First-principles data

[r2SCAN+rVV10] hexagonal Ag₂V₃S₆Te(101̄0) surface [P6̄2m], slab thickness = 14.1 Å (remark: doubtful: it includes the strain energy of another functional's geometry): surface formation energy = 1.18 J/m²
[PET-MAD-S 1.6 (machine-learned potential)] orthorhombic Ba₂CaS₃ [Immm]: volume = 29.8 Å^3/atom
[r²SCAN] monoclinic AgPd₂AuO₄ [P2/m], neutral Ag antisite on the Pd site (6-fold site), 24-atom supercell: average outward displacement of the defect's nearest neighbors = 0.138 Å, largest displacement magnitude among host-lattice atoms = 0.213 Å
[HSE] La4InGe [P21/m]: density of states within about 0.4 eV of the Fermi energy = 0.820 states/eV per atom
[rev-vdW-DF2] InGa3BP5 [R3m], (11-20) surface, 5.7 Å film (remark: doubtful: the cells may differ in a second way, such as a distortion that only some of them made, so their differences needn't come from the stated change): E_vac − E_VBM = 5.13 eV
[DFT-LDA] trigonal MgInVCl₆ [P312], neutral Cl vacancy defect, 27-atom supercell: density of states within about 0.4 eV of the Fermi energy = 0.445 states/eV per atom, degree of spin polarisation around EF = 99.98 %, net spin magnetic moment per cell = 7 Bohr magnetons, largest atomic spin magnetic moment = 2.315 Bohr magnetons
[HSE] Mg2CdZn5O8 [Pm] (remark: doubtful: it includes the strain energy of another functional's geometry): Mg₃Zn₅O₈–Cd₃Zn₅O₈ mixing energy (Pm endmembers as reference) = 2.260 meV/atom
[SevenNet-l3i5 (machine-learned potential)] orthorhombic TaV₅W₆ [Immm] (remark: without LO-TO splitting): maximum zone-center phonon frequency (no LO-TO splitting) = 260 cm-1